* NbVFe (P4/mmm), 1 + 1 superlattice: r²SCAN (remark: doubtful) formation energy from the elements 0.0 eV/atom
* perovskite BaSnO₃: r²SCAN formation energy from the elements -2.5 eV/atom
* Ir₂PtNi (I-4m2): GGA-PBEsol formation energy from the elements 0.0 eV/atom
* NiSnBi₂ (P3m1): GGA-PBEsol formation energy from the elements 0.3 eV/atom
* fergusonite LuNbO₄: HSE formation energy from the elements -3.3 eV/atom
* GdZn₂Ge₂ (I4/mmm): GGA-PBEsol formation energy from the elements -0.4 eV/atom
* YInCO (P63mc): HSE formation energy from the elements -1.2 eV/atom
* ordered Mg₂.₅Cd₂.₅Y (Pmma), 2 + 2 superlattice: vdW-DF-cx (remark: doubtful: it includes the strain energy of another functional's geometry) formation energy from the elements -0.2 eV/atom
* Mg₂YGe₂ (I4/mmm): rSCAN (remark: doubtful: it includes the strain energy of another functional's geometry) formation energy from the elements -0.5 eV/atom
* Nb₃Zn (Pm-3n): MS-B86bl (remark: doubtful: it includes the strain energy of another functional's geometry) formation energy from the elements 0.0 eV/atom
* NbZn₂Tl (P4/mmm): r²SCAN formation energy from the elements 0.1 eV/atom
* Cu₃Ag₃Sn₂ (P2₁/m), 2 + 2 superlattice: r²SCAN formation energy from the elements 0.1 eV/atom